At the ωB97M-V//ωB97X-D3(BJ) level, the gas-phase dissociative ionization e⁻ + GaCl2(OCH2CF3) → GaCl(OCH2CF3) + Cl⁺ + 2 e⁻ (remark: not checked against measurements) shows an E_th (thermochemical, 0 K) of 17.20 eV.
According to DFT-PBEsol, the surface step with line direction [1-10] on the (110) plane of tungsten silicide (WSi₂) (C11b structure, unreconstructed, one layer high, from the vicinal (2 2 -1) surface with terraces 15.6 Å wide, second lowest-energy edge termination in PBEsol at midway chemical potentials, whose least coordinated atom is Si with 5 neighbours, stoichiometric, mean over the Si atoms with 9 neighbours within 3.13 Å) has a displacement u_⊥ from the bulk lattice site (normal to the vicinal plane, positive outwards) of 0.10 Å and a mean bond strain with respect to the bulk crystal of 1.0 %.
According to B2GP-PLYP-D3(BJ)//ωB97X-D3(BJ), the gas-phase dissociation Ta(NtBu)(NH2)3 → Ta(NtBu)(NH2)2 + NH2 (remark: not checked against measurements) has a D_0 of 4.47 eV.
At the DFT-HSE06 level, the Ge_Sb defect in indium antimonide (InSb) (Δμ_i = 0 for all elements, relative to the elemental phases) (remark: an unsure finite-size correction; not checked against measurements) shows a defect formation energy E^f for a mid-gap Fermi level of 0.91 eV, a lowest-formation-energy charge state at midgap of -1 e and a formation energy (charge -1, Fermi level at VBM) of 1.09 eV.
According to rev-vdW-DF2, CH₃F adsorbed on the Ir(111) surface (remark: this method missed its lab check) has an adsorption energy, with more negative values meaning stronger binding of -0.23 eV and a ΔE_f (vs. CH₄(g), HF(g), H₂(g)) of 0.88 eV.
According to r2SCAN+rVV10, a gain peak (mostly the O-H stretch of weakly hydrogen-bonded OH bonded to three In; the lower in wavenumber of 2 such) in the infrared difference spectrum (after less before, reacting groups only, field normal to the surface, 20 cm-1 line width) of the step O-H* + HfCl4 → O-HfCl3* + HCl on bixbyite In₂O₃(111) hydroxylated to 3.4 bridging OH groups per nm² (simulation cell of 1.8 nm²) (remark: not checked against measurements; the product may have lower forms) has an increase in infrared intensity per cell (equivalent single line of the same height) of 140 km/mol.
At the DFT-PBEsol level, Si solute atom at the Σ3 (112) symmetric tilt grain boundary about [1-10] in fcc Rh (Γ = 1/0.71 atoms/nm²) (remark: only its sign in r2SCAN was checked against measurements) shows a Rice-Wang change in work of separation per solute atom, solute at its most stable site on either fracture surface (negative if embrittling) of -0.47 eV.
At the scalar-relativistic Hartree-Fock level, an isolated pair of neutral Se and Ta atoms (lowest electronic state found, relative to the separate atoms) (remark: not checked against measurements) shows a pair potential V(r) at r = 0.35 Å of 8521.4 eV, a pair potential V(r) at r = 0.4 Å of 5792.2 eV, a pair potential V(r) at r = 0.45 Å of 4076.9 eV, a pair potential V(r) at r = 0.5 Å of 2935.1 eV, a pair potential V(r) at r = 0.6 Å of 1542.2 eV and a pair potential V(r) at r = 0.7 Å of 851.7 eV.
According to r2SCAN+rVV10, a surface Ru atom (bonded to O and 9 Ru, and to Cl of the adsorbate; 1.1 Å below the adsorbate-free surface's top heavy atom; one of 2 alike) beside intact adsorbed TaCl5 on Ru(0001)-(2×2) with 0.25 ML of O in hcp sites (0.99 nm⁻² coverage) has a bonded Ru–O distance of 2.02 Å, a shortest Ru–Ru bond length of 2.58 Å, a longest Ru–Ru bond length of 2.85 Å and a Ru–Cl(ads) bond length of 2.49 Å.
According to r2SCAN+rVV10, an adsorbed platinum cluster of 4 atoms on single-layer WSe₂ (most stable isomer lying flat on the surface) has a shortest intracluster Pt–Pt distance of 2.55 Å, a shortest interatomic distance to Se in the surface of 2.34 Å, a net Bader charge of the cluster of -0.33 e, a net spin magnetization of the cluster by Hirshfeld partitioning of 1.6 μB and a metal–support adhesion energy of the whole cluster, with the free cluster held in its adsorbed shape (positive if bound) of 2.99 eV.
At the HISS + one-dimensional multiphonon theory with HSE06 coupling level, V_Ga-V_N in gallium nitride (GaN) (total magnetic moment 1 μB for q = +1 and 0 μB for q = 0) (remark: other routes probably dominate; depends on where the coupling is taken; such values missed their lab check badly, and real capture can be far faster) shows an electron capture cross section by direct multiphonon emission at 300 K for the defect in charge state +1 of 2.7e-23 cm².
According to HSE06 on r2SCAN geometries, an O atom (bonded to 1 In and 2 Ga at 1.82 to 2.23 Å) in amorphous mixed oxide of indium, gallium and zinc in the atomic proportions 2:2:1 (pristine, quenched model 3) (remark: such values missed their lab check; a learned potential made the glass) has a ¹⁷O quadrupole coupling constant (C_Q) of 5.15 MHz.
At the RPBE//rev-vdW-DF2 level, the fragmentation of adsorbed SiH₃SiH into SiH₃ and SiH adspecies on Si-terminated NbSi₂(10-12) shows a forward barrier E_a,fwd, referenced to the adsorbed reactant of 0.59 eV.
At the RPBE on rescaled r2SCAN geometries level, an isolated 0.51 nm thick (111) slab of cobalt silicide (CoSi) (P2₁3) (asymmetric slab of 8 atomic layers, Co-terminated top surface cut 0.71 Å above the next Si layer, T = 300 K, transport along [10-1]) (remark: not checked against measurements; a lower magnetic state may have been missed; functionals differ widely on its moments) shows a ballistic Landauer conductance per unit width at μ − E_F = -0.2 eV of 1.78 G₀/nm, a ballistic Landauer conductance per unit width at μ − E_F = -0.1 eV of 1.38 G₀/nm, a ballistic Landauer conductance per unit width at μ − E_F = +0.1 eV of 3.00 G₀/nm and a ballistic Landauer conductance per unit width at μ − E_F = +0.2 eV of 2.58 G₀/nm.
At the r2SCAN + Boltzmann transport level, face-centered cubic Pb (remark: the phonons aren't converged; the lattice has imaginary phonons at 295 K in one or more functionals) shows a ρ_ph(295 K) of 17.8 micro-ohm cm, a ρ_ph(373 K) of 22.6 micro-ohm cm and a ρ_ph(673 K) of 40.7 micro-ohm cm.
According to DFT-r2SCAN, an H atom (of a hydroxyl; nearest O at 0.971 and 1.92 Å; its O has Zn at 1.90 Å (which has 4 O), In at 2.34 Å (4 O)) at interstitial H (charge -1; as a hydroxyl; nearest metals Zn at 2.3 Å, Zn at 2.4 Å, In at 2.7 Å, In at 2.7 Å and In at 3.1 Å) in amorphous mixed oxide of indium, gallium and zinc in the atomic proportions 5:1:6 (remark: such values missed their lab check, which had only other elements; a learned potential made the glass; metals trap two of the electrons, and in HSE06 such forms are almost never as stable as charge +1; includes a lasting rearrangement of the glass) has a nuclear quadrupole coupling constant C_Q of ²H of 0.274 MHz and a quadrupolar asymmetry of 0.07.
According to HSE06 + Boltzmann transport with a constant mean free path, LaCoGe3 (I4mm) (r2SCAN structure) (remark: the same calculation in r2SCAN missed its lab check) has an ordinary Hall coefficient for B ∥ a and ω_cτ ≪ 1 at 295 K (R_H < 0 for electrons) of 0.246 ×10⁻¹⁰ m³/C, a weak-field ordinary Hall constant at 295 K for a c-axis field (positive if hole-like) of 0.777 ×10⁻¹⁰ m³/C and an orientationally averaged weak-field ordinary Hall coefficient at 295 K of 0.423 ×10⁻¹⁰ m³/C.
At the r2SCAN-D4/SMD//B3LYP-D4 level, the aqueous cleavage of the Si-O bond of Si(OH)2F-OSi(OH)3 (a cluster model of SiO2) by water (helped by H2SO4) (3 further explicit waters, etchant at 1 mol/L, its parts already together, associative path) (remark: this method missed its lab check; the change with temperature is unreliable) shows a log10 of the Eyring rate constant per bond (s⁻¹) at 80 °C and 1 M preassociated etchant of 3.3 and a log10 of the Eyring rate constant per bond (s⁻¹) at 160 °C and 1 M preassociated etchant of 3.0.
According to r2SCAN + SOC + Boltzmann transport with a constant mean free path, zirconium palladium phosphide (Zr₅Pd₉P₇) (Amm2) (structure optimized with r2SCAN, axes chosen so that b > c > a) (remark: not checked against measurements) has a Δρ_⊥/ρ_0 (orbital, averaged over three axes, Bλ = 100 T·nm) of 2.9 %, a Δρ_⊥/ρ_0 (orbital, averaged over three axes, Bλ = 1000 T·nm) of 67 %, an orbital Δρ_∥/ρ_0 averaged over three axes at Bℓ = 100 T·nm of 1.3 % and an orbital Δρ_∥/ρ_0 averaged over three axes at Bℓ = 1000 T·nm of 22 %.
According to DFT-r2SCAN, a Ga atom (bonded to 4 O; 3.86 Å from the defect) at an O vacancy (charge +2; the missing O was bonded to 2 In and 1 Ga; nearest metals Ga at 1.9 Å, In at 2.2 Å, In at 2.2 Å, In at 3.4 Å and In at 3.8 Å) in amorphous mixed oxide of indium, gallium and zinc in the atomic proportions 3:1:1 (remark: not checked against measurements; a learned potential made the glass; includes a lasting rearrangement of the glass; without the cell's charged background, about 0.2 eV higher per unit of positive charge; with the core hole its sign may differ) has a ΔE_B(Ga 1s, initial state) with respect to the pristine-film Ga average of 0.09 eV and a Ga 1s binding energy shift in the initial-state approximation, relative to the same atom without the defect of 0.18 eV.
At the HSE06-D3(BJ)//r2SCAN+rVV10 level, H2O adsorbed on a full inhibitor layer of acetylacetone (enol) (bound by Hacac + OH* → C5H7O2* + H2O; 4.1 per nm²) on amorphous MoO3 with 4.1 OH per nm² (a model of molybdenum's native oxide) (1.46 nm² cell) (remark: r2SCAN+rVV10 missed its lab check on layers' densities and losses; includes a rearrangement of the surface; one patch of a glass that a learned potential made; the inhibitor has turned some surface atoms into loose molecules, and may etch) shows an energy change on adsorption of the intact molecule (negative if bound) of -0.98 eV.
At the DFT-r2SCAN level, V_O-Hᵢ in HfSiO₄ (I4₁/amd) (charge -3, C1 symmetry, local vibrational mode: the 2nd highest of 2) shows a vibrational frequency in the harmonic approximation of 1306 1/cm.
At the DFT (LDA) level, wurtzite ZnO with Ca on 25% of the cation sites ((0001) film at -3% biaxial strain, one quasi-random Zn36Ca12O48 cell) (remark: the same calculation in r2SCAN+rVV10 missed its lab check) shows an electronic dielectric constant in the basal plane of 4.29 and an extraordinary component of the high-frequency dielectric tensor, E ∥ c of 4.42.
According to LC-ωPBE-D3(BJ)/SMD//B3LYP-D4, the cleavage of the Si–Si bond in the Si cluster model Si(OH)₃-SiH₃ by NH₃ in water (3 additional explicit H₂O, etchant at 1 mol L⁻¹, associative reaction path) (remark: this method missed its lab check) has a G(product complex) − G(separated reactants) at 25 °C of -56.6 kJ mol⁻¹.